Compound	Symmetry	Case	Functional	Density of states within about 0.2 eV of the Fermi level [states/eV per atom]	Mean Fermi velocity [10⁵ m/s]
TaSi	No. 141	on the lattice of TaAl	WC	0.776	4.271